formula  symmetry  system  functional  result
MgGa2GeN4  Pmn21, no. 31  Mg-on-Ga antisite defect (MgGa)  the study of a defect (r2SCAN, against HSE06's band edges, with one trapped carrier's self-interaction removed)  energy of formation of the defect with the Fermi energy at the gap centre, in the growth limit that favours it 0.78 eV
CdBe4Te5 (cadmium beryllium telluride)  I-4m2, no. 119  Tl incorporated on the Cd sublattice (TlCd)  the study of a defect (r2SCAN+rVV10, against HSE06's band edges)  energy of formation of the defect with the Fermi energy at the gap centre, in the growth limit that favours it 1.10 eV; formation energy of the defect on its preferred site (Fermi level at midgap, most favourable chemical potentials) 1.10 eV
Ga4SnSb2Se  I-42m, no. 121  Si incorporated on the Sb sublattice (SiSb)  the study of a defect (r2SCAN+rVV10, against HSE06's band edges)  energy of formation of the defect with the Fermi energy at the gap centre, in the growth limit that favours it 0.20 eV
wurtzite indium monoarsenide  -  O in an interstitial position (O_i)  the study of a defect (r2SCAN+rVV10, against HSE06's band edges)  energy of formation of the defect with the Fermi energy at the gap centre, in the growth limit that favours it 1.88 eV; midgap interstitial formation energy E_form relative to the elemental phase -0.83 eV
BaTeS3  Pnma, no. 62  Ga incorporated on the Te sublattice (GaTe)  the study of a defect (r2SCAN+rVV10, against HSE06's band edges)  energy of formation of the defect with the Fermi energy at the gap centre, in the growth limit that favours it 1.01 eV; formation energy of the defect on its preferred site (Fermi level at midgap, most favourable chemical potentials) 1.01 eV
MgHgSi2P4  I-4, no. 82  O in an interstitial position (O_i)  the study of a defect (r2SCAN, against HSE06's band edges)  energy of formation of the defect with the Fermi energy at the gap centre, in the growth limit that favours it 2.18 eV; midgap interstitial formation energy E_form relative to the elemental phase -2.29 eV
orthorhombic calcium titanium trioxide  Pnma, no. 62  Be in an interstitial position (Be_i)  the study of a defect (r2SCAN, against HSE06's band edges)  energy of formation of the defect with the Fermi energy at the gap centre, in the growth limit that favours it -2.00 eV; midgap interstitial formation energy E_form relative to the elemental phase -2.80 eV
chalcopyrite copper aluminium ditelluride  -  P incorporated on the Te sublattice (PTe)  the study of a defect (r2SCAN, against HSE06's band edges)  energy of formation of the defect with the Fermi energy at the gap centre, in the growth limit that favours it 0.10 eV
stannite CZGeS  -  Ag incorporated on the Cu sublattice (AgCu)  the study of a defect (r2SCAN, against HSE06's band edges)  energy of formation of the defect with the Fermi energy at the gap centre, in the growth limit that favours it 0.35 eV
Bi2O2S  Pnnm  interstitial P  the study of a defect (r2SCAN, against HSE06's band edges)  energy of formation of the defect with the Fermi energy at the gap centre, in the growth limit that favours it 1.86 eV; midgap interstitial formation energy E_form relative to the elemental phase -1.70 eV
cubic indium monophosphide  F-43m, no. 216  Cu incorporated on the In sublattice (CuIn)  the study of a defect (r2SCAN+rVV10, against HSE06's band edges)  energy of formation of the defect with the Fermi energy at the gap centre, in the growth limit that favours it 1.50 eV
InAlN2  Pmc21  Cd on Al's site  the study of a defect (r2SCAN, against HSE06's band edges)  energy of formation of the defect with the Fermi energy at the gap centre, in the growth limit that favours it 2.51 eV
YSc3O6  P21/m  interstitial Li  the study of a defect (r2SCAN, against HSE06's band edges)  energy of formation of the defect with the Fermi energy at the gap centre, in the growth limit that favours it -1.24 eV; midgap interstitial formation energy E_form relative to the elemental phase -1.37 eV
MgCd3Te4 (magnesium cadmium telluride)  P-43m, no. 215  Sb incorporated on the Te sublattice (SbTe)  the study of a defect (r2SCAN+rVV10, against HSE06's band edges, with one trapped carrier's self-interaction removed)  energy of formation of the defect with the Fermi energy at the gap centre, in the growth limit that favours it 0.76 eV
ScAl3N4 (scandium aluminum nitride)  Amm2, no. 38  Pd incorporated on the Sc sublattice (PdSc)  the study of a defect (r2SCAN, against HSE06's band edges)  energy of formation of the defect with the Fermi energy at the gap centre, in the growth limit that favours it 3.43 eV
Cd2ZnS3  Imm2  Cu on Zn's site  the study of a defect (r2SCAN, against HSE06's band edges)  energy of formation of the defect with the Fermi energy at the gap centre, in the growth limit that favours it 0.55 eV
cotunnite (PbCl2)  Pnma  interstitial H  the study of a defect (r2SCAN+rVV10, against HSE06's band edges)  energy of formation of the defect with the Fermi energy at the gap centre, in the growth limit that favours it 1.45 eV
protoenstatite (magnesium metasilicate)  -  F in an interstitial position (F_i)  the study of a defect (r2SCAN, against HSE06's band edges, with one trapped carrier's self-interaction removed)  energy of formation of the defect with the Fermi energy at the gap centre, in the growth limit that favours it 1.19 eV; midgap interstitial formation energy E_form relative to the elemental phase -2.15 eV
Lu2O2(O2)  C2/m, no. 12  Ni in an interstitial position (Ni_i)  the study of a defect (r2SCAN, against HSE06's band edges)  energy of formation of the defect with the Fermi energy at the gap centre, in the growth limit that favours it 1.57 eV; midgap interstitial formation energy E_form relative to the elemental phase -1.37 eV
Bi2GeS4  R-3m, no. 166  Li in an interstitial position (Li_i)  the study of a defect (r2SCAN+rVV10, against HSE06's band edges)  energy of formation of the defect with the Fermi energy at the gap centre, in the growth limit that favours it 0.09 eV; midgap interstitial formation energy E_form relative to the elemental phase -2.09 eV
BaMo3O10 (barium trimolybdate)  P21/c, no. 14  Sb incorporated on the Mo sublattice (SbMo)  the study of a defect (r2SCAN, against HSE06's band edges)  energy of formation of the defect with the Fermi energy at the gap centre, in the growth limit that favours it 1.91 eV
rock-salt PbSe  Fm-3m  interstitial C  the study of a defect (r2SCAN+rVV10, against HSE06's band edges)  energy of formation of the defect with the Fermi energy at the gap centre, in the growth limit that favours it 4.80 eV; midgap interstitial formation energy E_form relative to the elemental phase 4.80 eV
Ag2HgSiSeS3  Cm, no. 8  Pb incorporated on the Se sublattice (PbSe)  the study of a defect (r2SCAN, against HSE06's band edges)  energy of formation of the defect with the Fermi energy at the gap centre, in the growth limit that favours it 2.17 eV; formation energy of the defect on its preferred site (Fermi level at midgap, most favourable chemical potentials) 2.17 eV
Y2HfO5 (yttrium hafnium oxide)  Cmcm, no. 63  Na in an interstitial position (Na_i)  the study of a defect (r2SCAN, against HSE06's band edges)  energy of formation of the defect with the Fermi energy at the gap centre, in the growth limit that favours it -1.43 eV; midgap interstitial formation energy E_form relative to the elemental phase -1.43 eV
Rb4ThO4 (rubidium thorium oxide)  C2/m, no. 12  F incorporated on the O sublattice (FO)  the study of a defect (r2SCAN, against HSE06's band edges)  energy of formation of the defect with the Fermi energy at the gap centre, in the growth limit that favours it -0.18 eV
LaBiO3 (lanthanum bismuth oxide)  R3c, no. 161  N in an interstitial position (N_i)  the study of a defect (r2SCAN, against HSE06's band edges)  energy of formation of the defect with the Fermi energy at the gap centre, in the growth limit that favours it 3.98 eV; midgap interstitial formation energy E_form relative to the elemental phase 2.95 eV
Cd2Ge2AsP3  C2, no. 5  Sc incorporated on the Ge sublattice (ScGe)  the study of a defect (r2SCAN, against HSE06's band edges)  energy of formation of the defect with the Fermi energy at the gap centre, in the growth limit that favours it 1.70 eV; formation energy of the defect on its preferred site (Fermi level at midgap, most favourable chemical potentials) 1.70 eV
Cd2Sn2Sb3As  C2, no. 5  Al in an interstitial position (Al_i)  the study of a defect (r2SCAN+rVV10, against HSE06's band edges)  energy of formation of the defect with the Fermi energy at the gap centre, in the growth limit that favours it 2.48 eV; midgap interstitial formation energy E_form relative to the elemental phase 1.57 eV
monoclinic zirconium(IV) oxide  P21/c, no. 14  Y incorporated on the Zr sublattice (YZr)  the study of a defect (r2SCAN, against HSE06's band edges)  energy of formation of the defect with the Fermi energy at the gap centre, in the growth limit that favours it 0.11 eV
In2SbAs  P-4m2  V on In's site  the study of a defect (r2SCAN+rVV10, against HSE06's band edges)  energy of formation of the defect with the Fermi energy at the gap centre, in the growth limit that favours it 1.47 eV
BaBi2O4  C2/m  interstitial Si  the study of a defect (r2SCAN+rVV10, against HSE06's band edges)  energy of formation of the defect with the Fermi energy at the gap centre, in the growth limit that favours it 2.96 eV; midgap interstitial formation energy E_form relative to the elemental phase -3.03 eV
Rb3InSb2 (rubidium indium antimonide)  Ibam, no. 72  H in an interstitial position (H_i)  the study of a defect (r2SCAN+rVV10, against HSE06's band edges)  energy of formation of the defect with the Fermi energy at the gap centre, in the growth limit that favours it 1.19 eV